r²SCAN predicts that a neutral missing silver atom (v_Ag) (site 3 of 4) in Ag5Cu3 in #115 (32-atom cell) has a D(E) averaged from about 0.4 eV below to about 0.4 eV above EF of 0.278 states/eV per atom.
AM05 predicts that a gallium atom occupying a zirconium lattice site (Ga_Zr) in Co2ZrSi2 in #139 (1 in 5) has a D(E) averaged from about 0.4 eV below to about 0.4 eV above EF of 0.598 states/eV per atom.